monoclinic Be₂ZnCd₂SSe₄ [Cm] (ordered, space group Cm, 67% unlike pairs) was studied in DFT (r2SCAN), where its energy relative to the Cm ordering with 42% unlike pairs equals -5.482 meV/atom.

Within DFT-PBEsol, tetragonal HfCo₂NiGe₂ (hafnium cobalt nickel germanide) [P-4m2] is found to have a V/N of 13.8 Å³/atom.

Within DFT (r2SCAN), rhombohedral Hg₃Be₄S₃Te₄ [R3m] is found to have a density of states within about 0.4 eV of the Fermi energy of 0.079 states/eV per atom.

MgTiH6 [R-3] was studied in vdW-DF3-opt1, where its V/N equals 8.6 Å³/atom.

3R-Nb₂CS₂ ([11-20] axis strained by +1.6%, remaining dimensions unchanged) was studied in rev-vdW-DF2, where its density of states within about 0.2 eV of the Fermi energy equals 0.329 states/eV per atom, its strain energy per atom equals 3.272 meV/atom and its applied uniaxial stress (σ > 0 for tension) equals 4.184 GPa.

Within PET-OMAD-S (machine-learned potential), trigonal ZnHg₄S₅ (zinc mercury sulfide) [P3m1] is found to have a formation energy of -0.29 eV/atom.

tetragonal Ca₂Ir₃As₄ (calcium iridium arsenide) [P4mm] (-0.75% [001] uniaxial strain) was studied in TM, where its theoretical bandgap energy equals 0.00 eV.

Within DFT-PBEsol, trigonal Ag₃AlGa₂S₆ (silver aluminum gallium sulfide) [P31c] (+1.6% [11-20] uniaxial strain) is found to have a strain energy per atom of 1.062 meV/atom and an applied uniaxial stress (σ > 0 for tension) of 1.178 GPa.

Within hybrid DFT (HSE06), hexagonal Zr-Ir-Rh-In compound Zr₃Ir₂RhIn₃ [P-62m] is found to have a V/N of 18.6 Å³/atom.

Co3Al2Se6 [R3] was studied in DFT (r2SCAN), where its largest single-site spin moment (m_max) equals 2.482 Bohr magnetons.

rhombohedral AgGaS₂ (silver thiogallate) [R3m] (lattice parameters set to AgAlS₂ values) was studied in HSEsol, where its onset energy of strong light absorption (abs. coeff. 10/μm) equals 3.132 eV, its optical reflectivity at a wavelength of 589 nm equals 25.96 %, its n(589 nm) equals 3.077, its optical extinction coefficient at a wavelength of 589 nm equals 0.043, its n(193 nm) equals 2.231 and its optical extinction coefficient at a wavelength of 193 nm equals 1.709. When unstrained AgGaS2 (chalcopyrite, I-42d) is measured, the refractive index is 2.32.

tetragonal Ta-Zn-Al compound TaZnAl₂ [I-4m2] was studied in HSE12s, where its density of states within about 0.2 eV of the Fermi energy equals 0.262 states/eV per atom, its mean Fermi velocity ⟨vF⟩ equals 6.943 10⁵ m/s, its arithmetic mean of the Voigt and Reuss shear moduli equals 92.10 GPa, its VRH-averaged elastic modulus E equals 224.7 GPa, its energy per atom referenced to the I4/mmm structure equals 4.83 meV/atom and its Poisson's ratio (Voigt–Reuss–Hill average) equals 0.220.

tetragonal Li₄OBr₂ [I4/mmm] ((110) biaxial strain, ε = +1%) was studied in AM05, where its theoretical smallest valence-to-conduction band gap at the same k-point equals 4.707 eV.

rhombohedral Y-Ag-Zn-Ga compound Y₄Ag₂ZnGa [R-3m] (shear strain of +1.12% between the [1-100] and [11-20] directions) was studied in SevenNet-0 (machine-learned potential), where its strain energy per atom equals 0.146 meV/atom and its shear stress component equals 0.175 GPa.

monoclinic Ni-Cu-Al compound NiCu₆Al₇ [P2/m] was studied in MACE-MPA-0 (machine-learned potential) (remark: doubtful: it relaxed to a cell whose proportions differ from the given one's by over 8%), where its V/N equals 13.1 Å³/atom.

Within hybrid DFT (HSE06), AgSc4AlSe8 [P-42m] is found to have a theoretical bandgap energy of 2.57 eV.

Within DFT-PBEsol, SrCuO2 [Cmcm] (at 20 GPa) is found to have a density of states within about 0.2 eV of the Fermi energy of 0.162 states/eV per atom.

Within LC-ωPBE, Cs4Se2TeS3 [P1] (P1 order with 25% unlike pairs) (remark: doubtful: it includes the strain energy of another functional's geometry) is found to have an energy relative to the P1 ordering with 75% unlike pairs of -0.179 meV/atom.

Nb5W4 [I4/mmm] (-1% biaxial strain in the (001) plane) was studied in DFT (r2SCAN), where its V/N equals 16.8 Å³/atom.

Within DFT (r2SCAN), BeMgGe2P4 [I-4] is found to have a density of 3.189 g/cm^3, a mean nearest-neighbor separation of 2.281 Å, a lattice constant a of 5.424 Å, a unit-cell parameter c of 10.71 Å and an average of the 4 shortest interatomic distances from the Mg site of 2.471 Å.

orthorhombic BaSr₃SeTe₃ [Amm2] ((010) biaxial strain, ε = +1%) was studied in GLLB-SC, where its theoretical smallest valence-to-conduction band gap at the same k-point equals 3.558 eV.

Within DFT (r2SCAN), rhombohedral Rb₃VSeTe₃ [R3m] is found to have a C44 of 5.08 GPa.

Within MACE-MPA-0 (machine-learned potential), NiAg2Cu2Ir2 [P1] (P1 order with 46% unlike pairs) is found to have a V/N of 14.2 Å³/atom.

AgGa4AlSe8 [P-42m] was studied in DFT-PBEsol, where its theoretical bandgap energy equals 0.47 eV.